compound & space group & case & theory & remark & result \\
\hline
MnPt2Se6 & C2/m, #12 & sheet, 2-layer stack & HSEsol & - & theoretical E_gap 0.46 eV \\
Ba3LaRu2O9 & P63/mmc & Cl substituting for O (6-fold site), 1 in 18 & PBEsol0 & doubtful & theoretical width of the largest electronic gap close to E_F 1.247 eV; theoretical highest occupied to lowest unoccupied eigenvalue gap 1.247 eV \\
MgCd2Se3 & Imm2, #44 & (010) surface plane, slab thickness = 12.8 Å & DFT (PBEsol) & - & theoretical E_gap 1.57 eV \\
Ir2Pt & I4/mmm & Pd substituting for Pt, 1 in 9 & DFT (PBEsol) & - & substitution energy 0.08 eV \\